Task: estimate the a mean-field microkinetic model on rev-vdW-DF2 (worse than guessing on published processes) result for thermal ALD of CoAl on Al/Co-terminated CoAl(110) from Co(EtCp)2, then Al(C2H5)3 (doses: 10 Pa for 2 s then 100 Pa for 10 s, with 5 s purges) (remark: this model missed its lab check; the model has no sink for the precursor's carbon, so any that stays limits growth; no growth of CoAl, with solid C favoured; that may be false, as this functional puts deposition too far uphill).
Answer: net areal density of Al atoms added per cycle at 400 °C 0.00 atoms/nm² and net areal density of Co atoms added per cycle at 400 °C 0.00 atoms/nm²

Task: estimate the a mean-field microkinetic model on rev-vdW-DF2 (worse than guessing on published processes) result for thermal TiAl ALD on TiAl(110) (γ phase, Al-terminated) with the pulse sequence Ti(N(CH₃)₂)4 → AlCl₃ → H₂ (doses: 10 Pa for 2 s then 100 Pa for 10 s then 100 Pa for 10 s, with 5 s purges) (remark: this model missed its lab check; the model has no sink for the precursor's carbon, so any that stays limits growth; saturation is unsure, as dense layers rebuild the surface; etching, with solid TiC favoured; that may be false, as this functional puts deposition too far uphill).
Answer: net areal density of Al atoms added per cycle at 300 °C -1.6 atoms/nm² and net areal density of Ti atoms added per cycle at 300 °C -1.6 atoms/nm²

Task: estimate the a mean-field microkinetic model on optB88-vdW//rev-vdW-DF2 (worse than guessing on published processes) result for thermal ALD of RuAl on Al-terminated RuAl(100) from Ru(acac)3, then Al(C2H5)3 (doses: 10 Pa for 2 s then 100 Pa for 10 s, with 5 s purges, acac: acetylacetonate) (remark: this model missed its lab check; the model has no sink for the precursor's carbon, so any that stays limits growth; saturation is unsure, as dense layers rebuild the surface; no growth of RuAl, with solid Al2O3 favoured; that may be false, as this functional puts deposition too far uphill; the co-reactant alone keeps depositing its own metal; not yet steady).
Answer: net areal density of Al atoms added per cycle at 200 °C 0.080 atoms/nm² and net areal density of Ru atoms added per cycle at 200 °C 0.016 atoms/nm²

Q: What does a mean-field microkinetic model on RPBE//rev-vdW-DF2 (worse than guessing on published processes) give for thermal ALD of Al3Ta on Al-terminated Al3Ta(110) from TaCl5, then Al(CH3)2Cl, then H2 (doses: 10 Pa for 2 s then 100 Pa for 10 s then 100 Pa for 10 s, with 5 s purges) (remark: this model missed its lab check; saturation is unsure, as dense layers rebuild the surface; no growth of Al3Ta, with solid TaC favoured; that may be false, as this functional puts deposition too far uphill; not yet steady)?
A: The net areal density of Al atoms added per cycle at 100 °C is -0.029 atoms/nm² and the net areal density of Ta atoms added per cycle at 100 °C is 0.00 atoms/nm².